Task: estimate the DFT-HSE06 result for VTl2F4 [I4/mmm] (+2.4% biaxial strain in the (001) plane).
Answer: theoretical band gap Eg 1.46 eV

Task: estimate the DFT-PBEsol result for Y2Ni3P4 [P-4m2].
Answer: theoretical band gap Eg 0.00 eV

Task: estimate the HSE06+D3 result for InGa3Te3Se [P3m1] ((0001) plane strained biaxially by -1.5%).
Answer: theoretical band gap Eg 1.30 eV

Q: What does r2SCAN+SOC give for Sr2Zn4AlInSi2 [C2]?
A: The theoretical band gap Eg is 0.00 eV.

Task: estimate the SCAN result for HfWO5 [Amm2] (remark: doubtful: the gap is so narrow that the bands may be crossed or inverted).
Answer: theoretical band gap Eg 0.14 eV

Task: estimate the DFT-HSE06 result for CaCu5-type SrPt5 ((10-10) plane strained biaxially by -2.4%).
Answer: theoretical band gap Eg 0.00 eV

Q: What does mBEEF give for IrAgCu2 [Pmm2]?
A: The theoretical band gap Eg is 0.00 eV.

Q: What does r2SCAN0 give for zinc silicon nitride [I-42d] ((110) plane strained biaxially by +3%)?
A: The theoretical band gap Eg is 5.42 eV.